| Crystal | Space group | System | Functional | Result |
|---|---|---|---|---|
| Bi$_3$SbSe$_6$ | - | atomically thin sheet | DFT-PBEsol | ionization potential 5.8 eV |
| tetragonal Mg$_2$SnSiN$_4$ | I-4 | Ge substituting for Sn (Ge$_{Sn}$), 1 in 4 | PBEsol+D3 | calculated widest gap near the Fermi level 2.483 eV; calculated gap between filled and empty levels 2.483 eV |
| LiYAlSi2 | Imm2 | neutral Li-on-Al antisite, 35-atom cell | DFT-PBE | mean outward shift of the defect site's first shell of neighbours -0.011 Å; largest shift of a host atom 0.053 Å |
| InGaSeTe | - | Cd substituting for In (Cd$_{In}$) in a sheet, 25% Cd | vdW-DF-C09 | calculated widest gap near the Fermi level 0.432 eV; calculated gap between filled and empty levels 0.000 eV |